Mg3VN2Se2 in No. 7
functional: r²SCAN+rVV10
crystal density: 3.99 g/cm^3
energy above the convex hull of competing phases: 82 meV atom⁻¹
cohesive energy: 4.46 eV atom⁻¹
density of states at the Fermi level: 0.14 per eV per atom

YTaF8 in P-1
functional: r²SCAN+rVV10
crystal density: 5.56 g/cm^3
energy above the convex hull of competing phases: -15 meV atom⁻¹
cohesive energy: 5.90 eV atom⁻¹

Ti4CO2 in R-3m
functional: r²SCAN+rVV10
crystal density: 5.14 g/cm^3
energy above the convex hull of competing phases: 32 meV atom⁻¹
cohesive energy: 6.72 eV atom⁻¹
density of states at the Fermi level: 0.36 per eV per atom

Zr3S in Cm
functional: DFT (r2SCAN)
crystal density: 6.31 g/cm^3
energy above the convex hull of competing phases: 127 meV atom⁻¹
cohesive energy: 5.82 eV atom⁻¹
density of states at the Fermi level: 0.81 per eV per atom

AuSiAs in No. 160
functional: r²SCAN+rVV10
crystal density: 7.45 g/cm^3
cohesive energy: 3.96 eV atom⁻¹

PdIn2SiSe6 in No. 2
functional: r²SCAN+rVV10
crystal density: 5.35 g/cm^3
energy above the convex hull of competing phases: 21 meV atom⁻¹
cohesive energy: 3.62 eV atom⁻¹

intermetallic In2Al in No. 129
functional: DFT (r2SCAN)
crystal density: 6.15 g/cm^3
cohesive energy: 2.77 eV atom⁻¹
density of states at the Fermi level: 0.43 per eV per atom

MgAlGeN3 in No. 33
functional: DFT (r2SCAN)
crystal density: 4.07 g/cm^3
energy above the convex hull of competing phases: 4 meV atom⁻¹
cohesive energy: 4.95 eV atom⁻¹

CuCo2FeO5 in P21
functional: r²SCAN+U
crystal density: 5.53 g/cm^3
energy above the convex hull of competing phases: 79 meV atom⁻¹

cesium thallium chloride Cs4TlCl6 in No. 128
functional: r²SCAN+rVV10
crystal density: 4.05 g/cm^3
energy above the convex hull of competing phases: 70 meV atom⁻¹
cohesive energy: 3.17 eV atom⁻¹

BaMnSbSe4 in No. 2
functional: DFT (r2SCAN)
crystal density: 4.54 g/cm^3
energy above the convex hull of competing phases: 109 meV atom⁻¹
cohesive energy: 3.55 eV atom⁻¹

GeSeS in R-3m
functional: r²SCAN+rVV10
crystal density: 4.69 g/cm^3
energy above the convex hull of competing phases: 143 meV atom⁻¹
cohesive energy: 3.49 eV atom⁻¹
density of states at the Fermi level: 0.21 per eV per atom
experimental value: GeSeS (β): density 3.6 g/cm³ (after shock compression)